DFT results

When Ca3Cu2Br8 (#12) is calculated with r²SCAN+rVV10, the formation energy is -1.67 eV per atom.
We ran DFT (r2SCAN) on NaGa(SeO3)2 (Pnma) and found that its formation energy is -1.37 eV per atom.
We ran DFT (r2SCAN) on LaScS3 (Pnma) and found that its formation energy is -2.36 eV per atom.
When CaAs2 (#62) is calculated with DFT (r2SCAN), the formation energy is -0.86 eV per atom.
When La2BiSb (R-3m) is calculated with r²SCAN+rVV10, the formation energy is -1.41 eV per atom.
When Ba4CuInS6 (#14) is calculated with r²SCAN+rVV10, the formation energy is -1.87 eV per atom.
When ZrNiGa5 (#123) is calculated with DFT (r2SCAN), the formation energy is -0.43 eV per atom.
We ran DFT (r2SCAN) on Sc10RuZn3 (#194) and found that its formation energy is -0.30 eV per atom.
When Ti5Al11 (P4mm) is calculated with DFT (r2SCAN), the formation energy is -0.45 eV per atom.
When K3CeSc2S6 (#12) is calculated with DFT (r2SCAN), the formation energy is -2.05 eV per atom.
We ran r²SCAN+U on CrSbO4 (#14) and found that its formation energy is -1.99 eV per atom.
When Pd4Au3 (#12) is calculated with DFT (r2SCAN), the formation energy is 0.00 eV per atom.
We ran DFT (r2SCAN) on In5Se (#12) and found that its formation energy is -0.17 eV per atom.
When LaMgAgIn (F-43m) is calculated with DFT (r2SCAN), the formation energy is -0.41 eV per atom.
We ran r²SCAN+rVV10 on C11H12N2O9 (#2) and found that its formation energy is -0.37 eV per atom.
We ran DFT (r2SCAN) on MnPd3Pt4 (#12) and found that its formation energy is -0.25 eV per atom.